the elementary step cyclo[C(CH2)CHCHCHCH]* + O* -> cyclo[C(CH2)CCHCHCH]* + OH* on the Pt(111) surface was studied in r2SCAN+rVV10//rev-vdW-DF2 (remark: not checked against measurements), where its Δ_rE for separately adsorbed species equals 0.87 eV.
Within r2SCAN + Boltzmann transport with a constant relaxation time, Sr7Au3 [No. 186] (r2SCAN structure) (remark: this method missed its lab check on Hall coefficients for a constant mean free path) is found to have a low-field ordinary Hall constant at 295 K for a field applied along the a direction (positive if hole-like) of -2.69 ×10⁻¹⁰ m³/C, a normal Hall coefficient at 295 K in a weak magnetic field parallel to c (negative for n-type conduction) of 22.5 ×10⁻¹⁰ m³/C and a direction-averaged initial slope dρ_H/dB of the ordinary Hall resistivity at 295 K (negative if electron-like) of 5.69 ×10⁻¹⁰ m³/C.
the aqueous cleavage of the Ge-Ge bond of GeH2(GeH3)-GeH3 (a cluster model of germanium) by water (helped by F⁻) (3 further explicit waters, etchant at 1 mol/L, direct path with no adduct) was studied in PBE0-D3(BJ)/SMD//B3LYP-D4 (remark: this method missed its lab check; ωB97M-V's barriers for Ge and SiGe are far above those from measured etch rates), where its effective activation Gibbs energy at 25 °C (maximum rise above the lowest preceding minimum, reactants included) equals 149.2 kJ mol⁻¹ and its log₁₀(k_TST/s⁻¹) per bond (25 °C, [etchant] = 1 M) equals -13.3.
Within r2SCAN+rVV10, a Cl atom (in Cl4Si2; bonded to Si, and to Zr of the surface) of reacted Si2Cl6 (split into Cl4Si2 (on O and Zr) and 2 × Cl (on Zr)) on bare (-111) surface of monoclinic ZrO2 (coverage 0.75 per nm²) (remark: other products may be lower) is found to have a bond length d(Cl-Si) of 2.05 Å, an interatomic distance of the Cl-Zr bond (adsorbate to substrate) of 3.14 Å and a vertical position with respect to the top non-H surface atom prior to adsorption of 1.9 Å.
Within r2SCAN+rVV10, single Ti atom on freestanding 1T-TiS2 monolayer with one S vacancy in the top S layer (remark: not checked against measurements; a trap on the path costs more to leave; assumes that the spin changes freely) is found to have a penetration barrier from above, relative to the landing site of 1.04 eV and an energy barrier for penetration through the sheet from below, measured from the landing site of 1.47 eV.
an isolated system of one neutral boron atom and one neutral bromine atom (lowest electronic state found, head-on collision, by centre-of-mass energy) was studied in scalar-relativistic PBE0 (remark: not checked against measurements), where its distance of closest approach r_0 at E = 1 eV equals 1.377 Å, its distance of closest approach r_0 at E = 3 eV equals 1.325 Å, its distance of closest approach r_0 at E = 10 eV equals 1.205 Å, its distance of closest approach r_0 at E = 30 eV equals 1.030 Å, its distance of closest approach r_0 at E = 100 eV equals 0.780 Å and its distance of closest approach r_0 at E = 300 eV equals 0.551 Å.
perovskite (SrTiO3)_8 containing 4 substitutional Ca at Sr positions (one quasi-random cell, (110) film at +2% biaxial strain, space group P1, pseudocubic axes a ≤ b) was studied in DFT (PBEsol) (remark: the same calculation in PBEsol on the r2SCAN+rVV10 structure missed its lab check; for one orientation of the dopants), where its clamped-ion permittivity ε_∞,a equals 5.93, its relative permittivity at optical frequencies for E ∥ b equals 5.43 and its high-frequency relative permittivity parallel to the c axis equals 5.74.
Within hybrid DFT (HSE06), O_i–H_i in alpha-Al2O3 [No. 167] (charge 0, spin 1/2, about C1 symmetry) (remark: this charge is never the stable one) is found to have a total spin-up minus spin-down population of the Al atoms of -0.02 electrons, a total spin-up minus spin-down population of the H atoms of 0.01 electrons and a total spin-up minus spin-down population of the O atoms of 1.01 electrons.
Within PBEsol ΔSCF on r2SCAN+rVV10 geometries, an F atom (bonded to Mo, and to Si of the surface) of intact adsorbed MoF6 on bare C54-TiSi2(001) (coverage 0.64 per nm²) (remark: not checked against measurements; the thin slab distorts; the surface is metastable, as it has a lower form; partly dissociated, with a bond stretched by over 18%; at best metastable, as a reacted form is lower; a bond of the surface opens) is found to have a F 1s binding energy plus the adsorbate-free surface's work function minus the 1s binding energy of F bonded to Mo in gaseous MoF6 of -4.09 eV.
Si(NHSiH3)2F-NHSiH3 (silicon nitride cluster model) + H2O at the first intermediate of NH3-assisted Si-N cleavage in aqueous solution (3 further explicit waters, etchant at 1 mol/L, associative path; at this point: adduct) was studied in ωB97M-V/SMD//B3LYP-D4, where its Si-N WBO (bond to leaving group) equals 0.68, its partial charge on the central Si from IAO population analysis equals 1.76 e, its IAO-derived partial atomic charge on the N being displaced equals -1.16 e and its Si–O Wiberg index for the newly created bond equals 0.53.
Within r2SCAN+rVV10, PhSH adsorbed on TiN(111), with a full layer of O in the places of the next N, and H on one O in three (coverage 1.08 per nm², intact) (remark: an idealized termination) is found to have a substrate deformation energy E_def,sub of 0.03 eV, an adsorbate preparation energy of 0.04 eV, an interaction term of the adsorption energy, with adsorbate and surface in their deformed geometries of -0.93 eV and an adsorption energy contribution from nonlocal vdW correlation of -0.46 eV.
O vacancy in the vicinity of the a-InGa3Zn2O8/a-HfO2 interface (5.0 Å into the amorphous InGa3Zn2O8 from interface 2, at a site bonded to 2 Ga + 1 In) was studied in DFT (r2SCAN) (remark: one site in one model; one charge is only metastable; a nearby site is lower; a lower state of another sort isn't counted; includes a wider rearrangement of the stack; not converged with the cell's size; a lower structure may be missing; the same calculation in HSE06 missed its lab check), where its +2/+1 CTL referenced to the VBM of amorphous InGa3Zn2O8 equals 3.04 eV.